DFT results

Calculations on CH$_{3}$CHO_ads on ruthenium (10$\bar{1}$5) with detailed balance with unit sticking on RPBE//rev-vdW-DF2 (remark: the same calculation in rev-vdW-DF2 missed its lab check on binding energies) yield a log10(k$_{d}$/s⁻¹) for desorption at 200 °C of 8.7, a log10(k$_{d}$/s⁻¹) for desorption at 300 °C of 10.3 and a log10(k$_{d}$/s⁻¹) for desorption at 400 °C of 11.3.
Calculations on MoH2Cp2 adsorbed on Mo(110) with detailed balance with unit sticking on r2SCAN+rVV10//rev-vdW-DF2 (remark: the same calculation in rev-vdW-DF2 missed its lab check on binding energies; some starts fell apart, so it may be short-lived) yield a log10(k$_{d}$/s⁻¹) for desorption at 200 °C of -17.3, a log10(k$_{d}$/s⁻¹) for desorption at 300 °C of -11.1 and a log10(k$_{d}$/s⁻¹) for desorption at 400 °C of -6.8.